HfTaC (Pnma) by r2SCAN -> elongation of the Wulff shape 1.1, degree of flatness of the equilibrium particle shape 1.063, Wulff area fraction of the main facet family 39 %, area-weighted mean surface energy from the Wulff construction 2.66 J/m^2, energy of formation for a particle 5 nanometres in size -0.364 eV/atom, particle sphericity from the Wulff construction 0.94
SrTa2Nb2O6 (P4/mmm) by r2SCAN -> elongation of the Wulff shape 1, degree of flatness of the equilibrium particle shape 1.17, Wulff area fraction of the main facet family 36 %, area-weighted mean surface energy from the Wulff construction 1.54 J/m^2, energy of formation for a particle 5 nanometres in size -2.495 eV/atom, particle sphericity from the Wulff construction 0.89
Pd13B2 (P-1) by r2SCAN -> elongation of the Wulff shape 1.01, degree of flatness of the equilibrium particle shape 1.03, Wulff area fraction of the main facet family 16 %, area-weighted mean surface energy from the Wulff construction 1.59 J/m^2, energy of formation for a particle 5 nanometres in size 0.009 eV/atom, particle sphericity from the Wulff construction 0.94
ZnIn2SnSb4 (I-42m) by r²SCAN+rVV10 -> elongation of the Wulff shape 1.09, degree of flatness of the equilibrium particle shape 1, Wulff area fraction of the main facet family 47 %, area-weighted mean surface energy from the Wulff construction 0.62 J/m^2, energy of formation for a particle 5 nanometres in size 0.024 eV/atom, particle sphericity from the Wulff construction 0.95
HfZr5C5 (C2/m) by r2SCAN -> elongation of the Wulff shape 1.06, degree of flatness of the equilibrium particle shape 1.07, Wulff area fraction of the main facet family 35.9 %, area-weighted mean surface energy from the Wulff construction 1.76 J/m^2, energy of formation for a particle 5 nanometres in size -0.706 eV/atom, particle sphericity from the Wulff construction 0.81
Ruddlesden-Popper Ba2ZrO4 (I4/mmm) by r2SCAN -> elongation of the Wulff shape 1, degree of flatness of the equilibrium particle shape 1.44, Wulff area fraction of the main facet family 40 %, area-weighted mean surface energy from the Wulff construction 0.83 J/m^2, energy of formation for a particle 5 nanometres in size -3.259 eV/atom, particle sphericity from the Wulff construction 0.87
Ti3GaC2 MAX phase by r2SCAN -> elongation of the Wulff shape 1.14, degree of flatness of the equilibrium particle shape 1, Wulff area fraction of the main facet family 44 %, area-weighted mean surface energy from the Wulff construction 2.272 J/m^2, energy of formation for a particle 5 nanometres in size -0.693 eV/atom, particle sphericity from the Wulff construction 0.91
CoNi2 (Immm) by r2SCAN -> elongation of the Wulff shape 1.02, degree of flatness of the equilibrium particle shape 1, area-weighted mean surface energy from the Wulff construction 2.395 J/m^2, energy of formation for a particle 5 nanometres in size 0.192 eV/atom, particle sphericity from the Wulff construction 0.93
Sc3Zr2Sb3 (P63/mcm) by r²SCAN+rVV10 -> elongation of the Wulff shape 1, degree of flatness of the equilibrium particle shape 1.04, Wulff area fraction of the main facet family 45 %, area-weighted mean surface energy from the Wulff construction 1.416 J/m^2, energy of formation for a particle 5 nanometres in size -0.692 eV/atom, particle sphericity from the Wulff construction 0.95
Ta4Cr3 (P6/mmm) by r2SCAN -> elongation of the Wulff shape 1, degree of flatness of the equilibrium particle shape 1.04, area-weighted mean surface energy from the Wulff construction 2.83 J/m^2, energy of formation for a particle 5 nanometres in size 0.403 eV/atom
Y6WO12 (R-3) by r2SCAN -> elongation of the Wulff shape 1, degree of flatness of the equilibrium particle shape 1.15, Wulff area fraction of the main facet family 64 %, area-weighted mean surface energy from the Wulff construction 1.006 J/m^2, energy of formation for a particle 5 nanometres in size -3.508 eV/atom, particle sphericity from the Wulff construction 0.85
HfNb2C3 (P-3m1) by r2SCAN -> elongation of the Wulff shape 1, degree of flatness of the equilibrium particle shape 1, Wulff area fraction of the main facet family 100 %, area-weighted mean surface energy from the Wulff construction 1.662 J/m^2, energy of formation for a particle 5 nanometres in size -0.623 eV/atom, particle sphericity from the Wulff construction 0.81
Bi3S4 (R-3m) by r²SCAN+D4 -> elongation of the Wulff shape 1, degree of flatness of the equilibrium particle shape 2.24, Wulff area fraction of the main facet family 45 %, area-weighted mean surface energy from the Wulff construction 0.21 J/m^2, energy of formation for a particle 5 nanometres in size -0.266 eV/atom, particle sphericity from the Wulff construction 0.83
Li2NdZn4 (I4/mmm) by r²SCAN+rVV10 -> elongation of the Wulff shape 1, degree of flatness of the equilibrium particle shape 1.028, Wulff area fraction of the main facet family 29 %, area-weighted mean surface energy from the Wulff construction 1.15 J/m^2, energy of formation for a particle 5 nanometres in size -0.128 eV/atom, particle sphericity from the Wulff construction 0.97
TiRh8 (I4/mmm) by r2SCAN -> elongation of the Wulff shape 1.03, degree of flatness of the equilibrium particle shape 1, Wulff area fraction of the main facet family 43 %, area-weighted mean surface energy from the Wulff construction 2.34 J/m^2, energy of formation for a particle 5 nanometres in size -0.020 eV/atom, particle sphericity from the Wulff construction 0.96
La2O2Te (I4/mmm) by r2SCAN -> elongation of the Wulff shape 1, degree of flatness of the equilibrium particle shape 1.35, area-weighted mean surface energy from the Wulff construction 0.72 J/m^2, energy of formation for a particle 5 nanometres in size -3.167 eV/atom, particle sphericity from the Wulff construction 0.90, {001} Wulff area fraction 7 %
Cs2PdAuBr6 (I4/mmm) by r²SCAN+rVV10 (remark: with most of the surface rearranged) -> elongation of the Wulff shape 1.11, degree of flatness of the equilibrium particle shape 1, Wulff area fraction of the main facet family 50 %, area-weighted mean surface energy from the Wulff construction 0.30 J/m^2, energy of formation for a particle 5 nanometres in size -0.995 eV/atom, particle sphericity from the Wulff construction 0.96
HfMoSi (Pnma) by r²SCAN+rVV10 -> elongation of the Wulff shape 1.02, degree of flatness of the equilibrium particle shape 1.012, Wulff area fraction of the main facet family 35 %, area-weighted mean surface energy from the Wulff construction 2.74 J/m^2, energy of formation for a particle 5 nanometres in size -0.399 eV/atom, particle sphericity from the Wulff construction 0.95
ScSeS (P-1) by r²SCAN+rVV10 -> elongation of the Wulff shape 1.37, degree of flatness of the equilibrium particle shape 1.406, Wulff area fraction of the main facet family 30 %, area-weighted mean surface energy from the Wulff construction 0.54 J/m^2, energy of formation for a particle 5 nanometres in size -1.627 eV/atom, particle sphericity from the Wulff construction 0.86
YbAu4 (I4/m) by r²SCAN+rVV10 -> elongation of the Wulff shape 1.09, degree of flatness of the equilibrium particle shape 1, Wulff area fraction of the main facet family 43 %, area-weighted mean surface energy from the Wulff construction 1.304 J/m^2, energy of formation for a particle 5 nanometres in size -0.363 eV/atom, particle sphericity from the Wulff construction 0.94
D019 La3Al by r2SCAN -> elongation of the Wulff shape 1.11, degree of flatness of the equilibrium particle shape 1, Wulff area fraction of the main facet family 33 %, area-weighted mean surface energy from the Wulff construction 0.841 J/m^2, energy of formation for a particle 5 nanometres in size -0.054 eV/atom, particle sphericity from the Wulff construction 0.95
theta-copper dialuminide by r2SCAN -> elongation of the Wulff shape 1, degree of flatness of the equilibrium particle shape 1, Wulff area fraction of the main facet family 30 %, area-weighted mean surface energy from the Wulff construction 1.237 J/m^2, energy of formation for a particle 5 nanometres in size -0.021 eV/atom, particle sphericity from the Wulff construction 0.97
Gd2RhSi3 (P6/mmm) by r2SCAN -> elongation of the Wulff shape 1, degree of flatness of the equilibrium particle shape 1.11, area-weighted mean surface energy from the Wulff construction 1.36 J/m^2, energy of formation for a particle 5 nanometres in size -0.741 eV/atom, particle sphericity from the Wulff construction 0.92
SrPdF4 (I4/mcm) by r²SCAN+rVV10 -> elongation of the Wulff shape 1.27, degree of flatness of the equilibrium particle shape 1, Wulff area fraction of the main facet family 41 %, area-weighted mean surface energy from the Wulff construction 0.73 J/m^2, energy of formation for a particle 5 nanometres in size -2.771 eV/atom, particle sphericity from the Wulff construction 0.93
Mg2CdZn2Te5 (I-4m2) by r²SCAN+rVV10 -> elongation of the Wulff shape 1, degree of flatness of the equilibrium particle shape 1.04, Wulff area fraction of the main facet family 62 %, area-weighted mean surface energy from the Wulff construction 0.43 J/m^2, energy of formation for a particle 5 nanometres in size -0.603 eV/atom, particle sphericity from the Wulff construction 0.917
Ba3Cu2O6 (I4/mmm) by r2SCAN -> elongation of the Wulff shape 1, degree of flatness of the equilibrium particle shape 1.56, Wulff area fraction of the main facet family 40 %, area-weighted mean surface energy from the Wulff construction 0.58 J/m^2, energy of formation for a particle 5 nanometres in size -1.810 eV/atom, particle sphericity from the Wulff construction 0.89
Pt5GaSi (P4/mmm) by r2SCAN -> elongation of the Wulff shape 1, degree of flatness of the equilibrium particle shape 1.06, area-weighted mean surface energy from the Wulff construction 1.74 J/m^2, energy of formation for a particle 5 nanometres in size -0.379 eV/atom, particle sphericity from the Wulff construction 0.97
sodium zirconium phosphate (R-3c) by r²SCAN+rVV10 -> elongation of the Wulff shape 1, degree of flatness of the equilibrium particle shape 1.07, Wulff area fraction of the main facet family 75 %, area-weighted mean surface energy from the Wulff construction 1.00 J/m^2, energy of formation for a particle 5 nanometres in size -2.849 eV/atom, particle sphericity from the Wulff construction 0.868
Mg2CoGa3 (Cmcm) by r2SCAN -> elongation of the Wulff shape 1.16, degree of flatness of the equilibrium particle shape 1.23, Wulff area fraction of the main facet family 37 %, area-weighted mean surface energy from the Wulff construction 0.89 J/m^2, energy of formation for a particle 5 nanometres in size -0.064 eV/atom, particle sphericity from the Wulff construction 0.93
Nb2Se3 (P21/m) by r²SCAN+rVV10 -> elongation of the Wulff shape 1.04, degree of flatness of the equilibrium particle shape 2.25, Wulff area fraction of the main facet family 53 %, area-weighted mean surface energy from the Wulff construction 0.577 J/m^2, energy of formation for a particle 5 nanometres in size -0.903 eV/atom, particle sphericity from the Wulff construction 0.77
NiAs-type BaO (P63/mmc) by r2SCAN -> elongation of the Wulff shape 1.009, degree of flatness of the equilibrium particle shape 1, Wulff area fraction of the main facet family 42 %, area-weighted mean surface energy from the Wulff construction 0.68 J/m^2, energy of formation for a particle 5 nanometres in size -2.636 eV/atom, particle sphericity from the Wulff construction 0.96
GaTi3N2 (P63/mmc) by r2SCAN -> elongation of the Wulff shape 1.47, degree of flatness of the equilibrium particle shape 1, Wulff area fraction of the main facet family 45 %, area-weighted mean surface energy from the Wulff construction 1.94 J/m^2, energy of formation for a particle 5 nanometres in size -1.338 eV/atom, particle sphericity from the Wulff construction 0.92